{"formula": "C10H8N4S", "sg": "P3_221", "xc": "r²SCAN + spin-orbit coupling", "valence spin splitting [meV]": 0.00, "conduction spin splitting [meV]": 0.00}
{"formula": "Cs4MnSb2Br12", "sg": "R-3m", "xc": "r²SCAN+U+rVV10", "electron mass (in the ab plane) [m_e]": 0.45, "electron mass (along c) [m_e]": 0.60}
{"formula": "Sc6PS4", "sg": "Cmcm", "xc": "r²SCAN", "electrons per atom (filled shells, Sc 3d)": 2.0, "band centre from the Fermi level (filled shells, Sc 3d) [eV]": -2.81, "electrons per atom (filled shells, P 3p)": 4.1, "band centre from the Fermi level (filled shells, P 3p) [eV]": -3.63, "electrons per atom (filled shells, S 3p)": 4.7, "band centre from the Fermi level (filled shells, S 3p) [eV]": -5.45}
{"formula": "CdSeO4", "sg": "Pmn2_1", "xc": "HSE06", "calculated band gap [eV]": 4.22}
{"formula": "CaMgRh", "sg": "P-62m", "xc": "r²SCAN", "interband ε2 (0.5 eV)": 64, "interband ε2 (0.75 eV)": 55, "interband ε2 (1 eV)": 36, "interband ε2 (1.25 eV)": 37, "interband ε2 (1.5 eV)": 27, "interband ε2 (2 eV)": 14}
{"formula": "TiAl3C3", "sg": "P63/mmc", "xc": "r²SCAN", "absorption of a small sphere in water (400 to 700 nm) [μm²/μm³]": 12, "absorption of a small sphere in water (700 to 1350 nm) [μm²/μm³]": 11}
{"formula": "Y4Fe3In16", "sg": "P4/mmm", "xc": "r²SCAN", "mean Bader basin volume (Y) [Å³]": 17.6, "mean Bader basin volume (Fe) [Å³]": 15.6, "mean Bader basin volume (In) [Å³]": 25.8}
{"formula": "Sc3Mg2In3", "sg": "Immm", "xc": "r²SCAN", "states at the Fermi level [per eV per atom]": 0.55}
{"formula": "Ta6MoFe5", "sg": "Cmmm", "xc": "r²SCAN", "resistivity times mean free path along worst axis [×10⁻¹⁶ Ω m²]": 17.1, "spin polarisation of current [%]": 21}
{"formula": "TlCuSnTe3", "sg": "P21/m", "xc": "r²SCAN+rVV10", "states at the Fermi level [per eV per atom]": 0.39}
{"formula": "Mg2In5Bi4", "sg": "P2/m", "xc": "r²SCAN+rVV10", "width of hyperbolic range [eV]": 0.00, "mean interband ε2 from 800 to 2500 nm": 75}
{"formula": "Ag2SnGeS4", "sg": "Pmn2_1", "xc": "r²SCAN", "volume [Å³/atom]": 23.4}
{"formula": "MnPdAuZn", "sg": "I-4m2", "xc": "r²SCAN", "magnetisation [T]": 0.84, "spin polarisation at Fermi level [%]": -24}
{"formula": "Ti6PtZn", "sg": "Pm-3", "xc": "r²SCAN", "calculated band gap with spin-orbit coupling [eV]": 0.00}
{"formula": "V7Ni", "sg": "I4/mmm", "xc": "r²SCAN", "electrons per atom (filled shells, V 3d)": 4.0, "band centre from the Fermi level (filled shells, V 3d) [eV]": -1.56, "electrons per atom (filled shells, Ni 3d)": 8.7, "band centre from the Fermi level (filled shells, Ni 3d) [eV]": -2.72}
{"formula": "Rb3AgHg2F9", "sg": "P-3m1", "xc": "r²SCAN", "states at the Fermi level per eV per atom of its element (Ag 4d)": 0.95, "states at the Fermi level per eV per atom of its element (Hg 5d)": 0.076, "states at the Fermi level per eV per atom of its element (F 2p)": 0.088}